Simulation summary

ZnInAlS4 in I-4, temperature: 300 / Boltzmann equation in the hybrid HSE06 / HSE06-BTE ⟨κl⟩ at 300 K 10.95 W/(m K) / LTC in the most thermally resistive direction at 300 K from the phonon Boltzmann equation at the HSE06 level 10.42 W/(m K) / ratio of maximum to minimum directional lattice thermal conductivity at 300 K from the Boltzmann transport equation with HSE06 1.15 / mean relative phonon linewidth at 300 K (BTE, HSE06) 1.30 % / ratio of coherences' conductivity κC to total lattice thermal conductivity at 300 K (Boltzmann equation, HSE06) 1.00 %